crystal	space group	theory	E_f [eV atom⁻¹]	experiment
Na2BeCl4	Fd-3m, No. 227	PBE	-1.64	Na2BeCl4 (phase not stated): formation enthalpy -1324.2 kJ/mol (298 K)